DFT results

At the HSE06@PBE level, an isolated sheet of InSb₃S₆ (remark: doubtful) shows an electron affinity (EA) of 4.5 eV.
At the HSE06 level, an isolated sheet of lead selenide (PbSe) shows an electron affinity (EA) of 3.0 eV.
At the PBE0@PBE level, a sheet of MgPbO2 (remark: doubtful) shows an electron affinity (EA) of 1.1 eV.
At the HSE06 level, a sheet of CdF2 shows an electron affinity (EA) of 4.4 eV.
According to r²SCAN, an isolated sheet of ordered W₀.₅Mo₀.₅O₂ has an electron affinity (EA) of 5.5 eV.
According to PBE, a sheet of NbWReS6 (-1% uniaxial strain in its plane, at right angles to a shortest lattice vector) has an electron affinity (EA) of 4.4 eV.
According to HSE06, an isolated sheet of zirconium disulfide (ZrS₂) (uniaxial ε = +1.5% along the shortest lattice translation) has an electron affinity (EA) of 5.1 eV.
At the HSE06@PBE level, an isolated sheet of SnBiSbTe₄ (-1% equibiaxial in-plane strain) shows an electron affinity (EA) of 3.9 eV.
At the TPSS level, an isolated sheet of GeSb₂Se₂Te₂ (-1.5% equibiaxial in-plane strain) (remark: doubtful) shows an electron affinity (EA) of 5.1 eV.
At the PBE level, an isolated sheet of cadmium sulfide (CdS) shows an electron affinity (EA) of 4.4 eV.
According to PBEsol, an isolated sheet of WCrO₆ (+3% equibiaxial in-plane strain) (remark: doubtful) has an electron affinity (EA) of 8.2 eV.
According to r²SCAN, a sheet of GaSe has an electron affinity (EA) of 3.6 eV.
At the PBE level, an isolated sheet of Sn₃S₂Se₄ (remark: doubtful) shows an electron affinity (EA) of 5.3 eV.
According to HSE06, an isolated sheet of Sn₂GeSe₆ has an electron affinity (EA) of 5.3 eV.
According to r²SCAN, an isolated sheet of tungsten diselenide (WSe₂) has an electron affinity (EA) of 3.7 eV.
According to PBEsol, an isolated sheet of antimony trioxide (Sb₂O₃) has an electron affinity (EA) of 2.2 eV.
At the PBE level, a sheet of SnZnTe2 (remark: doubtful) shows an electron affinity (EA) of 4.0 eV.
According to r²SCAN, a sheet of HfSnS2Se2 (remark: doubtful) has an electron affinity (EA) of 6.2 eV.
According to r2SCAN+rVV10, a sheet of Mo2S3Se (remark: doubtful) has an electron affinity (EA) of 3.9 eV.
According to PBE, an isolated sheet of Pb₅SnO₆ (remark: doubtful) has an electron affinity (EA) of 1.9 eV.
According to vdW-DF2, an isolated sheet of PbBi₂Te₄ has an electron affinity (EA) of 4.8 eV.
At the HSE06@PBE level, an isolated sheet of SnPtSSe₃ (remark: doubtful) shows an electron affinity (EA) of 4.4 eV.
According to HSE06+SOC, an isolated sheet of SnSSe (remark: doubtful) has an electron affinity (EA) of 5.3 eV.
According to LDA+SOC, an isolated sheet of ordered W₀.₅Mo₀.₅Te₂ (-1.2% equibiaxial in-plane strain) has an electron affinity (EA) of 3.9 eV.
According to PBEsol, a sheet of HfPt3Se8 (+1.6% biaxial strain in its plane) has an electron affinity (EA) of 4.7 eV.
According to PBEsol, an isolated sheet of Pd₂TeSeS₂ (+2% equibiaxial in-plane strain) (remark: doubtful) has an electron affinity (EA) of 4.4 eV.
At the LDA level, an isolated sheet of molybdenum ditelluride (MoTe₂) shows an electron affinity (EA) of 3.9 eV.
According to PBE0@PBE, a sheet of BO2N (+0.5% uniaxial strain in its plane, at right angles to a shortest lattice vector) (remark: doubtful) has an electron affinity (EA) of 5.9 eV.
According to MS2, an isolated sheet of HfZrO₃Te (uniaxially strained by +2% along a shortest lattice vector, transverse dimensions unchanged) has an electron affinity (EA) of 4.2 eV.
At the SCAN level, an isolated sheet of tungsten sulfoselenide (WSeS) (remark: doubtful) shows an electron affinity (EA) of 3.7 eV.
At the PBE level, an isolated sheet of bismuth triiodide (BiI₃) shows an electron affinity (EA) of 4.0 eV.
According to PW91, a sheet of MoS2 has an electron affinity (EA) of 4.4 eV.